Cd4SnSe5 (I-4, tetragonal) was studied in r2SCAN meta-GGA, where its volume equals 31 Å³/atom.